DFT results

Compound & Space group & Theory & Remark & Formation energy from the elements [eV per atom] \\
\hline
WReSe$_{4}$ & #187 & DFT (PBE) & doubtful: it includes the strain energy of another functional's geometry & -0.27 \\
AlSbO$_{4}$ & #186 & AM05 & doubtful: it includes the strain energy of another functional's geometry & -1.74 \\